Computed values

Task: estimate the r²SCAN+rVV10 result for monoclinic Cd1 I6 Pb2 (space group #12).
Answer: volume 40.6 Å³/atom

Q: What does r²SCAN give for monoclinic Br6 K3 Sc1 (space group #12) (remark: without LO-TO splitting)?
A: The highest zone-center phonon frequency is 241 cm-1.